Relaxed structures from a DFT study of these cases:
- N on Si's site with added H near the interface of nitrided SiO2 on Si(001)
- N on Si's site near the interface of nitrided SiO2 on Si(001)

They can include metastable forms and reference structures, such as a clean host or a free molecule. Learned potentials proposed many of the starting structures, and made any amorphous part.

A periodic cell (H6N10O79Si168, charge +2), relaxed in r2SCAN:
263
Lattice="12.1738 0 0 0 12.1738 0 0.1774 0.0424 29.7856" pbc="T T T"
O 0.74 5.765 0.138
O 4.866 9.865 0.17
O 7.224 2.593 0.312
Si 10.708 11.72 0.321
Si 1.626 0.282 0.368
Si 8.772 3.051 0.558
O 1.286 3.405 0.635
Si 4.03 5.386 0.553
Si 10.775 7.889 0.598
Si 6.368 10.381 0.596
Si 5.791 1.913 0.671
Si 8.495 6.995 0.715
Si 3.421 9.283 0.708
Si 0.07 6.341 1.559
Si 9.794 1.257 1.731
Si 1.407 2.208 1.744
Si 10.93 9.882 1.814
Si 4.849 3.666 1.9
Si 8.604 4.969 1.888
Si 3.749 7.296 1.871
Si 7.342 8.646 1.884
Si 6.103 0.038 2.011
Si 2.413 10.928 1.966
Si 11.633 1.849 3.101
Si 10.546 5.451 3.097
Si 1.829 6.764 3.121
Si 8.023 0.624 3.219
Si 3.069 2.977 3.247
Si 6.726 4.329 3.197
Si 5.549 7.928 3.232
Si 9.146 9.291 3.242
Si 0.579 10.312 3.245
Si 4.23 11.644 3.297
Si 12.184 0.033 4.534
Si 7.359 2.48 4.538
Si 11.03 3.653 4.525
Si 2.408 4.889 4.483
Si 9.83 7.336 4.451
Si 6.126 6.114 4.596
Si 1.224 8.512 4.582
Si 4.879 9.763 4.568
Si 3.676 1.249 4.685
Si 8.554 11.031 4.661
Si 5.545 1.865 5.947
Si 9.18 3.09 5.9
Si 0.633 4.289 5.91
Si 4.243 5.499 5.874
Si 7.996 6.73 5.873
Si 11.574 7.932 5.922
Si 3.055 9.146 5.917
Si 6.697 10.387 5.942
Si 1.808 0.633 5.952
Si 10.397 11.623 5.965
Si 6.099 0.026 7.312
Si 9.76 1.275 7.299
Si 1.219 2.477 7.293
Si 4.88 3.698 7.269
Si 8.562 4.917 7.273
Si 12.177 6.11 7.277
Si 3.647 7.315 7.265
Si 7.339 8.539 7.26
Si 10.983 9.765 7.295
Si 2.434 10.966 7.284
Si 7.928 0.631 8.65
Si 3.052 3.083 8.635
Si 6.703 4.321 8.624
Si 1.826 6.724 8.638
Si 5.481 7.933 8.605
Si 9.146 9.163 8.644
Si 4.25 11.588 8.645
Si 11.575 1.883 8.662
Si 10.366 5.533 8.656
Si 0.635 10.36 8.663
Si 12.18 0.029 9.997
Si 3.629 1.25 9.988
Si 7.308 2.478 9.973
Si 10.965 3.714 10.009
Si 2.45 4.914 10.006
Si 6.083 6.143 9.999
Si 9.735 7.346 10.036
Si 1.209 8.524 10.035
Si 4.852 9.742 9.996
Si 8.526 10.973 10.008
Si 5.458 1.84 11.316
Si 9.126 3.103 11.328
Si 6.675 10.348 11.34
Si 10.365 11.586 11.344
Si 1.836 0.617 11.376
Si 0.628 4.314 11.36
Si 4.255 5.558 11.383
Si 7.886 6.749 11.375
Si 11.556 7.986 11.422
Si 3.011 9.153 11.397
Si 9.779 1.272 12.63
Si 1.182 2.476 12.727
Si 4.921 3.722 12.692
Si 8.456 4.895 12.696
Si 6.031 12.178 12.656
Si 12.106 6.075 12.76
Si 3.667 7.354 12.841
Si 7.27 8.558 12.758
Si 10.944 9.818 12.799
Si 2.37 10.962 12.776
Si 7.911 0.664 13.861
Si 3.177 2.788 13.863
Si 1.647 7.018 13.995
Si 11.55 1.866 14.077
Si 6.7 4.248 14.134
Si 10.251 5.438 14.062
Si 9.087 9.203 14.106
Si 4.237 11.51 14.059
Si 5.504 7.965 14.231
Si 0.555 10.459 14.232
Si 9.662 7.282 15.339
Si 8.504 11.153 15.321
Si 3.767 1.195 15.429
Si 7.404 2.373 15.359
Si 11.033 3.721 15.462
Si 5.992 5.998 15.523
Si 12.188 0.175 15.605
Si 1.099 8.599 15.643
Si 4.914 9.848 15.613
N 0.146 4.434 16.226
O 2.872 4.706 16.446
Si 5.779 1.288 16.646
Si 10.097 0.031 16.714
Si 9.375 2.474 16.664
Si 7.818 6.925 16.713
Si 6.603 11.211 16.723
Si 1.916 1 16.846
Si 11.268 8.054 16.829
Si 4.074 5.724 16.907
Si 3.135 8.831 16.864
O 3.5 7.243 17.032
O 7.19 8.458 17.015
H 10.698 9.424 16.961
Si 1.465 4.106 17.13
O 1.7 2.499 17.496
H 5.547 1.856 18.001
O 2.364 12.128 18.033
O 8.969 3.23 18.114
N 9.961 11.323 18.242
O 4.424 5.3 18.434
O 0.433 10.465 18.355
N 7.183 10.773 18.372
Si 7.037 9.069 18.527
N 3 9.444 18.5
Si 1.961 10.778 18.846
Si 8.398 6.643 18.992
O 5.568 8.686 19.047
Si 11.209 7.404 19.146
Si 8.478 11.633 19.11
Si 11.212 10.531 19.181
O 8.196 1.065 19.292
Si 1.118 5.135 19.253
O 8.156 8.24 19.386
Si 8.366 2.664 19.511
O 0.442 6.6 19.461
O 7.182 5.791 19.599
N 9.968 6.149 19.609
Si 4.097 8.771 19.688
Si 3.916 5.657 19.935
H 12.008 3.249 19.999
O 6.924 3.256 19.985
O 11.93 4.215 19.997
N 11.031 8.938 20.013
O 3.742 7.252 20.14
O 2.429 5.017 20.201
O 1.955 11.03 20.439
O 11.355 11.652 20.368
Si 6.61 4.712 20.648
Si 10.332 4.777 20.63
O 8.776 11.111 20.619
N 9.463 3.252 20.758
O 5.027 4.95 20.87
O 4.114 9.741 20.983
Si 10.114 11.621 21.419
Si 2.939 10.632 21.669
Si 10.809 8.954 21.769
O 7.468 4.985 21.996
O 9.878 0.865 22.064
O 10.717 5.277 22.114
O 9.512 8.119 22.249
Si 9.352 2.36 22.31
O 3.454 12.016 22.313
O 10.532 10.436 22.402
O 12.137 8.449 22.543
O 2.232 9.717 22.781
O 7.891 2.228 23.013
O 5.858 0.537 23.067
O 10.448 2.994 23.29
Si 7.124 5.642 23.444
Si 11.095 4.455 23.486
O 5.53 5.521 23.506
Si 4.324 0.352 23.569
O 0.521 4.368 23.57
O 7.518 7.204 23.581
Si 1.002 9.104 23.615
Si 8.823 8.162 23.737
Si 7.011 1.228 23.978
O 2.967 5.233 24.008
O 3.887 1.801 24.176
O 8.453 9.652 24.279
O 7.953 0.066 24.531
O 0.386 10.274 24.53
O 7.851 4.757 24.581
O 1.463 7.914 24.598
Si 1.642 4.621 24.707
Si 4.433 5.434 24.662
H 9.756 7.559 24.682
O 4.191 11.405 24.729
O 10.433 5.058 24.819
Si 8.77 10.999 25.142
O 10.323 11.461 25.073
O 6.23 1.963 25.233
Si 4.673 2.47 25.461
O 4.715 4.092 25.526
O 4.555 6.805 25.506
O 1.933 3.285 25.554
Si 9.076 4.653 25.637
Si 11.7 10.924 25.722
O 1.096 5.636 25.812
O 5.412 9.399 25.881
Si 0.932 7.21 25.958
Si 4.388 10.646 26.13
O 9.176 3.16 26.245
O 11.542 7.438 26.252
Si 5.32 7.873 26.46
O 0.395 12.061 26.469
O 3.008 9.974 26.678
O 8.381 10.776 26.692
O 8.844 5.689 26.831
O 6.8 7.345 26.763
N 3.812 2.048 26.916
O 11.306 9.89 26.891
Si 2.324 2.929 27.087
O 1.768 7.723 27.227
O 4.864 11.736 27.248
O 9.253 8.229 27.267
Si 10.854 8.421 27.329
O 10.832 1.478 27.492
Si 8.206 7.018 27.47
Si 9.441 2.272 27.586
O 1.189 2.012 27.74
Si 2.913 8.721 27.716
Si 12.28 0.834 27.756
N 8.26 1.067 27.83
H 7.297 1.376 27.784
O 4.362 7.973 27.768
Si 4.231 0.833 28.054
O 2.346 4.251 28.05
Si 8.454 11.564 28.107
O 9.554 3.317 28.84
O 11.383 8.124 28.814
O 9.871 11.328 28.887
O 2.966 0.405 28.98
O 5.372 1.456 29.018
O 7.964 6.777 29.037
O 7.299 10.883 29.017
H 5.12 5.631 29.182
O 2.581 9.189 29.215
N 0.23 0.093 29.34
Si 2.089 4.7 29.605

A periodic cell (H6N10O79Si168, charge +2), relaxed in r2SCAN:
263
Lattice="12.1738 0 0 0 12.1738 0 0.1774 0.0424 29.7856" pbc="T T T"
O 0.739 5.767 0.137
O 4.865 9.868 0.173
O 7.224 2.594 0.315
Si 10.707 11.722 0.321
Si 1.625 0.284 0.367
Si 8.772 3.051 0.559
O 1.281 3.409 0.641
Si 4.027 5.386 0.553
Si 10.773 7.89 0.6
Si 6.367 10.384 0.596
Si 5.791 1.914 0.671
Si 8.493 6.996 0.717
Si 3.419 9.287 0.709
Si 0.069 6.343 1.559
Si 9.793 1.257 1.733
Si 1.405 2.209 1.745
Si 10.928 9.883 1.816
Si 4.848 3.667 1.901
Si 8.603 4.969 1.89
Si 3.747 7.298 1.87
Si 7.341 8.648 1.886
Si 6.102 0.04 2.013
Si 2.412 10.931 1.969
Si 11.633 1.848 3.103
Si 10.545 5.45 3.098
Si 1.828 6.763 3.121
Si 8.023 0.624 3.219
Si 3.068 2.976 3.248
Si 6.725 4.329 3.198
Si 5.547 7.928 3.232
Si 9.144 9.291 3.244
Si 0.578 10.312 3.246
Si 4.229 11.645 3.299
Si 12.183 0.032 4.536
Si 7.358 2.479 4.539
Si 11.029 3.652 4.526
Si 2.407 4.888 4.483
Si 9.829 7.335 4.451
Si 6.124 6.114 4.596
Si 1.223 8.511 4.582
Si 4.878 9.762 4.569
Si 3.675 1.249 4.687
Si 8.553 11.031 4.663
Si 5.544 1.864 5.949
Si 9.18 3.088 5.901
Si 0.633 4.287 5.911
Si 4.242 5.497 5.875
Si 7.995 6.729 5.873
Si 11.574 7.93 5.922
Si 3.055 9.144 5.918
Si 6.696 10.386 5.944
Si 1.807 0.631 5.954
Si 10.397 11.622 5.967
Si 6.099 0.024 7.314
Si 9.76 1.273 7.3
Si 1.218 2.475 7.294
Si 4.88 3.696 7.271
Si 8.561 4.915 7.273
Si 12.177 6.107 7.278
Si 3.647 7.312 7.265
Si 7.339 8.537 7.26
Si 10.983 9.762 7.296
Si 2.434 10.964 7.285
Si 3.051 3.08 8.636
Si 6.703 4.318 8.625
Si 1.825 6.72 8.638
Si 5.481 7.93 8.605
Si 9.147 9.16 8.644
Si 4.25 11.585 8.646
Si 7.929 0.628 8.651
Si 11.575 1.879 8.664
Si 10.365 5.529 8.656
Si 0.635 10.356 8.664
Si 12.181 0.026 9.998
Si 3.629 1.246 9.989
Si 7.309 2.475 9.975
Si 10.964 3.71 10.011
Si 2.449 4.91 10.008
Si 6.084 6.14 10
Si 9.735 7.342 10.037
Si 1.208 8.519 10.035
Si 4.853 9.738 9.996
Si 8.529 10.969 10.008
Si 5.459 1.835 11.315
Si 9.126 3.099 11.332
Si 6.679 10.34 11.338
Si 10.366 11.584 11.347
Si 1.836 0.613 11.377
Si 0.628 4.31 11.363
Si 4.256 5.554 11.383
Si 7.886 6.744 11.378
Si 11.556 7.979 11.422
Si 3.012 9.145 11.397
Si 9.781 1.269 12.637
Si 1.181 2.471 12.73
Si 4.921 3.716 12.69
Si 8.454 4.89 12.7
Si 6.037 12.171 12.651
Si 12.104 6.071 12.761
Si 3.667 7.348 12.842
Si 7.272 8.553 12.761
Si 10.943 9.811 12.798
Si 2.372 10.956 12.773
Si 7.911 0.657 13.864
Si 3.18 2.78 13.859
Si 1.652 6.995 14
Si 4.246 11.498 14.05
Si 11.551 1.868 14.086
Si 6.698 4.239 14.136
Si 10.25 5.433 14.065
Si 9.087 9.201 14.111
Si 5.506 7.955 14.233
Si 0.553 10.456 14.226
Si 9.656 7.276 15.343
Si 8.505 11.15 15.328
Si 3.778 1.179 15.416
Si 7.406 2.366 15.361
Si 11.034 3.724 15.476
Si 5.992 5.988 15.527
Si 12.184 0.165 15.603
Si 1.11 8.597 15.63
Si 4.924 9.843 15.611
N 0.147 4.453 16.228
O 2.859 4.716 16.46
Si 5.782 1.279 16.648
Si 10.095 0.041 16.718
Si 9.37 2.481 16.678
Si 7.817 6.91 16.724
Si 6.606 11.202 16.734
Si 1.925 0.978 16.822
Si 11.277 8.062 16.814
Si 4.069 5.724 16.909
Si 3.14 8.833 16.855
O 3.503 7.247 17.039
O 7.175 8.438 17.031
H 10.713 9.433 16.961
Si 1.458 4.087 17.131
O 1.717 2.48 17.442
H 5.538 1.851 18
O 2.382 12.121 18.021
O 8.936 3.234 18.113
N 9.957 11.33 18.245
O 4.42 5.302 18.438
O 0.437 10.473 18.361
N 7.181 10.756 18.385
Si 7.039 9.052 18.542
N 2.991 9.437 18.501
Si 1.967 10.788 18.845
Si 8.427 6.626 18.999
Si 11.143 7.451 19.134
O 5.575 8.645 19.082
Si 8.473 11.636 19.119
Si 11.214 10.565 19.184
O 8.184 1.065 19.292
Si 1.075 4.917 19.324
O 8.177 8.23 19.386
Si 8.364 2.669 19.526
O 0.537 6.669 19.492
O 7.22 5.778 19.616
N 10.016 6.16 19.595
H 1.268 7.264 19.739
Si 4.093 8.767 19.686
Si 3.902 5.647 19.933
O 6.908 3.25 19.994
O 11.932 4.27 19.998
N 11.042 8.957 20.017
O 3.635 7.251 20.105
O 2.425 4.996 20.225
O 1.963 11.022 20.44
O 11.361 11.666 20.378
Si 10.458 4.717 20.593
O 8.788 11.107 20.622
Si 6.62 4.709 20.661
N 9.452 3.259 20.758
O 5.037 4.995 20.87
O 4.111 9.723 20.987
Si 10.119 11.639 21.428
Si 2.945 10.631 21.675
Si 10.807 8.969 21.781
O 7.451 4.976 22.021
O 9.859 0.868 22.082
O 10.7 5.275 22.105
Si 9.354 2.379 22.3
O 9.512 8.135 22.252
O 3.467 12.011 22.313
O 10.543 10.45 22.408
O 12.152 8.457 22.523
O 2.238 9.712 22.784
O 7.89 2.241 23.014
O 5.863 0.543 23.068
O 10.44 2.997 23.301
Si 11.082 4.465 23.471
O 5.517 5.547 23.517
Si 7.114 5.647 23.457
Si 4.332 0.355 23.57
O 0.509 4.386 23.579
O 7.519 7.208 23.582
Si 1.002 9.107 23.619
Si 8.82 8.169 23.741
Si 7.016 1.242 23.976
O 2.956 5.241 24.015
O 3.886 1.801 24.177
O 8.447 9.661 24.277
O 7.95 0.076 24.539
O 0.381 10.275 24.528
O 7.827 4.768 24.606
O 1.451 7.91 24.597
Si 1.63 4.625 24.711
Si 4.421 5.442 24.671
H 9.758 7.573 24.683
O 4.197 11.404 24.728
O 10.417 5.071 24.808
Si 8.766 11.007 25.142
O 10.321 11.463 25.073
O 6.228 1.97 25.233
Si 4.671 2.474 25.461
O 4.708 4.096 25.526
O 4.538 6.808 25.525
O 1.927 3.287 25.555
Si 9.073 4.66 25.637
Si 11.696 10.927 25.722
O 1.099 5.637 25.828
O 5.412 9.398 25.887
Si 0.926 7.211 25.964
Si 4.391 10.649 26.131
O 9.177 3.167 26.247
O 11.536 7.437 26.256
Si 5.316 7.874 26.47
O 0.393 12.061 26.47
O 3.008 9.98 26.677
O 8.38 10.778 26.693
O 8.85 5.692 26.84
O 6.795 7.341 26.769
N 3.81 2.05 26.916
O 11.303 9.891 26.89
Si 2.322 2.93 27.086
O 1.762 7.735 27.228
O 4.865 11.739 27.249
O 9.247 8.233 27.273
Si 10.848 8.423 27.331
O 10.832 1.479 27.494
Si 8.203 7.018 27.474
Si 9.441 2.276 27.584
O 1.19 2.011 27.743
Si 2.91 8.73 27.719
Si 12.279 0.835 27.756
N 8.26 1.07 27.829
H 7.297 1.378 27.77
O 4.359 7.982 27.78
Si 4.23 0.836 28.054
O 2.345 4.25 28.053
Si 8.453 11.568 28.107
O 9.556 3.317 28.842
O 11.38 8.129 28.816
O 9.87 11.331 28.888
O 2.967 0.405 28.981
O 5.37 1.459 29.019
O 7.96 6.779 29.042
O 7.298 10.886 29.019
H 5.116 5.63 29.182
O 2.576 9.2 29.217
N 0.229 0.093 29.34
Si 2.086 4.701 29.606

A periodic cell (H6N10O79Si168, charge +2), relaxed in r2SCAN:
263
Lattice="12.1738 0 0 0 12.1738 0 0.1774 0.0424 29.7856" pbc="T T T"
O 0.768 5.773 0.144
O 4.868 9.846 0.174
O 7.228 2.58 0.324
Si 10.698 11.729 0.333
Si 1.615 0.293 0.368
Si 8.774 3.051 0.548
Si 4.056 5.382 0.561
Si 10.779 7.867 0.596
Si 6.365 10.369 0.611
Si 5.791 1.91 0.675
O 1.313 3.418 0.661
Si 8.5 6.985 0.731
Si 3.423 9.276 0.727
Si 0.093 6.338 1.566
Si 9.806 1.266 1.739
Si 1.428 2.208 1.756
Si 10.955 9.871 1.799
Si 4.871 3.662 1.915
Si 8.627 4.958 1.895
Si 3.775 7.289 1.883
Si 7.361 8.642 1.899
Si 6.116 0.034 2.015
Si 2.43 10.939 1.971
Si 11.658 1.84 3.11
Si 10.577 5.435 3.099
Si 1.859 6.75 3.13
Si 8.045 0.616 3.225
Si 6.756 4.315 3.21
Si 5.578 7.914 3.248
Si 9.183 9.279 3.241
Si 0.605 10.298 3.244
Si 3.098 2.962 3.263
Si 4.257 11.633 3.311
Si 0.052 0.02 4.537
Si 11.073 3.645 4.533
Si 2.449 4.878 4.493
Si 9.875 7.326 4.452
Si 7.397 2.469 4.552
Si 6.171 6.103 4.608
Si 1.271 8.504 4.585
Si 4.926 9.752 4.582
Si 3.72 1.236 4.701
Si 8.603 11.022 4.663
Si 9.229 3.079 5.907
Si 0.682 4.273 5.92
Si 4.292 5.482 5.885
Si 8.05 6.718 5.878
Si 11.628 7.913 5.924
Si 3.107 9.125 5.928
Si 1.856 0.609 5.964
Si 5.594 1.843 5.967
Si 6.759 10.364 5.955
Si 10.45 11.604 5.973
Si 9.825 1.266 7.298
Si 1.282 2.462 7.297
Si 4.94 3.684 7.281
Si 8.632 4.914 7.28
Si 0.072 6.098 7.285
Si 3.714 7.298 7.279
Si 7.416 8.521 7.282
Si 11.053 9.745 7.3
Si 2.495 10.942 7.297
Si 6.163 12.175 7.326
Si 3.116 3.064 8.646
Si 6.774 4.316 8.623
Si 5.556 7.913 8.62
Si 8.007 0.609 8.65
Si 11.645 1.866 8.666
Si 10.444 5.522 8.67
Si 1.897 6.702 8.654
Si 9.242 9.119 8.666
Si 0.706 10.317 8.68
Si 4.322 11.54 8.66
Si 3.709 1.218 9.979
Si 7.401 2.475 9.958
Si 11.058 3.705 10.013
Si 2.534 4.897 10.026
Si 6.176 6.131 10.018
Si 4.914 9.699 10.034
Si 8.62 10.947 9.998
Si 0.082 12.179 9.983
Si 9.873 7.324 10.092
Si 1.293 8.491 10.068
Si 5.557 1.821 11.278
Si 9.221 3.09 11.323
Si 6.776 10.322 11.323
Si 10.461 11.539 11.341
Si 1.92 0.558 11.355
Si 0.715 4.294 11.386
Si 4.347 5.553 11.401
Si 7.996 6.731 11.387
Si 11.71 7.904 11.525
Si 3.095 9.061 11.46
Si 9.864 1.238 12.596
Si 6.154 12.175 12.61
Si 1.294 2.429 12.687
Si 5.036 3.7 12.657
Si 8.59 4.885 12.712
Si 7.394 8.555 12.753
Si 11.07 9.797 12.821
Si 2.448 10.916 12.772
Si 0.154 6.016 12.9
Si 3.716 7.277 12.932
Si 3.299 2.757 13.806
Si 8.009 0.657 13.854
Si 11.654 1.798 14.019
Si 4.351 11.509 13.966
Si 6.809 4.233 14.11
Si 10.382 5.454 14.102
Si 9.206 9.197 14.114
Si 5.605 7.989 14.19
Si 0.676 10.403 14.284
Si 1.942 6.545 14.437
Si 8.609 11.151 15.316
Si 3.893 1.163 15.357
Si 7.484 2.367 15.355
Si 10.977 3.58 15.365
Si 9.785 7.305 15.397
Si 6.168 6.032 15.467
Si 5.025 9.907 15.543
Si 0.107 0.183 15.62
N 2.622 5.336 15.701
Si 1.207 8.505 15.652
H 12.211 3.964 16.107
Si 4.065 5.972 16.505
Si 5.857 1.29 16.622
Si 10.177 0.044 16.726
Si 9.421 2.431 16.692
Si 7.908 6.995 16.737
Si 6.694 11.235 16.694
Si 2.045 1.12 16.759
Si 3.218 8.993 16.799
Si 11.379 8.088 16.924
O 3.844 7.471 17.036
O 7.201 8.494 17.03
H 10.821 9.469 16.954
Si 2.114 4.396 17.08
O 2.064 2.782 17.154
H 5.579 1.861 17.966
O 0.95 5.045 17.969
O 3.6 5.038 17.954
O 2.355 0.162 18.063
O 9.078 3.244 18.111
N 9.996 11.375 18.257
N 3.047 9.609 18.426
O 0.455 10.582 18.386
N 7.217 10.817 18.357
Si 7.039 9.124 18.54
Si 1.989 10.926 18.826
Si 8.407 6.719 19.017
O 5.576 8.764 19.085
Si 8.503 11.681 19.108
Si 11.239 10.633 19.235
O 8.21 1.11 19.259
Si 11.162 7.518 19.28
O 8.147 8.309 19.413
Si 8.399 2.708 19.493
O 7.116 5.878 19.484
Si 0.795 5.28 19.583
Si 4.054 8.774 19.586
Si 3.66 5.583 19.652
N 9.927 6.239 19.68
O 3.662 7.18 19.735
O 6.907 3.301 19.786
O 0.385 6.828 19.798
N 10.984 9.072 20.069
O 11.812 4.329 20.154
O 2.268 4.988 20.198
Si 6.524 4.733 20.442
O 4.904 4.877 20.354
O 2 11.105 20.421
O 11.358 11.75 20.419
O 8.781 11.171 20.62
Si 10.33 4.808 20.686
N 9.358 3.324 20.802
O 3.972 9.547 20.998
Si 10.098 11.704 21.448
Si 2.905 10.588 21.664
Si 10.737 9.047 21.82
O 7.227 4.991 21.868
O 9.808 0.931 22.089
O 10.528 5.349 22.211
O 9.42 8.218 22.238
Si 9.278 2.424 22.327
O 3.517 11.934 22.297
O 10.496 10.529 22.453
O 12.029 8.477 22.607
O 2.121 9.751 22.775
O 7.816 2.257 23.033
O 5.853 0.497 23.106
O 10.358 3.038 23.337
Si 6.998 5.652 23.34
O 5.4 5.533 23.433
Si 10.989 4.506 23.531
O 7.397 7.218 23.459
Si 4.313 0.318 23.578
O 0.42 4.436 23.608
Si 0.935 9.107 23.646
Si 8.701 8.168 23.707
Si 6.986 1.233 24.006
O 2.877 5.256 24.019
O 3.858 1.778 24.154
O 8.362 9.651 24.297
O 7.783 4.791 24.466
O 7.947 0.092 24.57
Si 4.356 5.439 24.641
O 1.444 7.898 24.585
O 0.359 10.25 24.611
Si 1.558 4.645 24.731
H 9.592 7.504 24.652
O 4.127 11.401 24.755
O 10.351 5.072 24.894
O 10.284 11.422 25.102
Si 8.724 10.989 25.161
O 6.185 1.959 25.252
Si 4.626 2.465 25.443
O 4.666 4.088 25.479
O 4.529 6.793 25.501
O 1.877 3.3 25.556
Si 8.947 4.653 25.605
Si 11.655 10.914 25.779
O 1.059 5.653 25.868
O 5.338 9.397 25.897
Si 0.884 7.232 25.955
O 9.04 3.157 26.222
O 11.487 7.483 26.19
Si 4.339 10.658 26.161
Si 5.249 7.873 26.475
O 0.347 12.068 26.497
O 2.96 10.014 26.738
O 8.342 10.761 26.713
O 8.665 5.659 26.812
O 6.728 7.389 26.823
N 3.773 2.053 26.904
O 11.257 9.898 26.965
Si 2.29 2.94 27.085
O 1.675 7.784 27.236
O 9.211 8.197 27.257
Si 10.808 8.405 27.327
O 4.851 11.754 27.257
O 10.795 1.517 27.472
Si 8.138 7.014 27.487
Si 9.384 2.285 27.56
H 7.259 1.354 27.719
Si 2.846 8.74 27.745
Si 12.236 0.864 27.766
N 8.224 1.063 27.822
O 1.154 2.034 27.75
O 4.272 7.953 27.768
Si 4.209 0.853 28.054
O 2.348 4.255 28.057
Si 8.432 11.566 28.118
O 9.518 3.329 28.817
O 11.346 8.043 28.795
O 9.851 11.358 28.901
O 2.945 0.417 28.974
O 5.343 1.484 29.023
O 7.29 10.876 29.034
O 7.956 6.767 29.061
H 5.153 5.623 29.195
N 0.208 0.12 29.35
O 2.55 9.177 29.26
Si 2.112 4.704 29.613
